DFT results

Formula	Symmetry	Case	Method	Remark	Result
NiSc	Cmcm	(101) surface, NSP calculation	r²SCAN	-	surface energy per unit area 1.49 J/m²
Mn4ZnY2Te4O24	P-1	-	r2SCAN+U	-	ΔHf -1.84 eV atom⁻¹
LiP3H2	Cc	-	r²SCAN	-	mass density 1.66 g/cm³; decomposition energy (negative if stable) 33 meV atom⁻¹; E_coh 2.96 eV atom⁻¹
Co2Hf3Si3	Cmcm	-	r²SCAN	the magnetic order is undecided	magnetization M 0.16 μB/atom
IrTm	Pm-3m	-	r²SCAN	4f moments left out; the magnetic order is undecided	maximum on-site magnetic moment 0.17 μ_B; magnetization 0.00 T; unsigned degree of spin polarisation at EF 0.00 %; lowest energy among non-FM spin configurations, referenced to FM -3 meV per magnetic atom
NiHg2S	R3m	-	r²SCAN	-	shear modulus of elasticity 8 GPa; Young's modulus 22 GPa
Cd2Yb3As2Se2	R-3m	-	r²SCAN	-	K0 56 GPa
V7Nb7AlAsO32	P1	-	r2SCAN+U	-	ΔHf -2.72 eV atom⁻¹
Au2CuAl	Fm-3m	-	GGA-PBEsol	-	shear modulus of elasticity 29 GPa; Young's modulus 82 GPa
KH2S3	P1	-	HSE	-	theoretical band gap 3.18 eV
GaInN2	I-42d	neutral V_N defect	r²SCAN	-	change in net magnetic moment per vacancy 0.00 μ_B
HfMg4O6	C2	-	r²SCAN	-	ΔHf -3.12 eV atom⁻¹